Calculated properties

| crystal | space group | system | method | ⁷⁵As NQCC [MHz] | integrated spin magnetization in the atom's Voronoi volume [electrons] |
|---|---|---|---|---|---|
| zinc-blende GaAs | F-43m | N on As's site next to a vacancy of Ga, charge -1, spin 1, about Cs symmetry, nucleus: As with 4 Ga at 2.45 to 2.48 Å, 4.08 Å from the atom with the most spin, mean of 2 alike | PBEsol on HSE06 geometries | 9.03 | 0.045 |